Simulation summary

A Zn atom (neighbours O at 1.97, 1.97 and 2.03 Å; H at 1.61 Å; nearest metal Zn at 2.76 Å; 1.61 Å from the defect) at interstitial H (charge -1; as H on metal; nearest metals Zn at 1.6 Å, Zn at 1.7 Å, Ga at 3.3 Å, Zn at 3.4 Å and Zn at 3.5 Å) in amorphous Ga-Zn oxide (Ga:Zn = 1:5) was studied in HSE06 on r2SCAN geometries (remark: such values missed their lab check; a learned potential made the glass; usually not the lowest form at this charge; includes a lasting rearrangement of the glass), where its ⁶⁷Zn quadrupolar coupling constant C_Q equals 24.3 MHz and its quadrupolar asymmetry parameter ηQ equals 0.65.